| Crystal | Space group | Case | Theory | Calculated band gap [eV] |
|---|---|---|---|---|
| MoPdNi2Ge2 | P4mm | -1% uniaxial strain along [001] | AM05 | 0.00 |
| BaMgTe₂ | R3m | - | DFT-PBEsol | 1.32 |
| Mg2SSe | R-3m | -3% biaxial strain in the (0001) plane, other dimensions held | DFT (r2SCAN) | 2.56 |
| TiNbAu | P4/nmm | - | SCAN+rVV10 | 0.00 |